DFT results

1. Ruddlesden–Popper V3Sr4O10: PBEsol+DMFT at 600 K, paramagnetic correlation-induced mass enhancement calculated with DMFT 2.4, γ per formula unit (DMFT) 61.6 mJ/(mol K²), largest instantaneous local magnetic moment along one axis from DMFT 1.79 μ_B, largest persistent on-site moment along one axis in the paramagnetic DMFT solution 1.0 μ_B, DMFT spectral gap in the paramagnetic state 0.0 eV
2. Cu3Mn4ThO12 (Im-3): PBEsol+DMFT at 600 K, paramagnetic correlation-induced mass enhancement calculated with DMFT 4.1, γ per formula unit (DMFT) 300.0 mJ/(mol K²), largest instantaneous local magnetic moment along one axis from DMFT 3.04 μ_B, largest persistent on-site moment along one axis in the paramagnetic DMFT solution 2.8 μ_B, DMFT spectral gap in the paramagnetic state 0.0 eV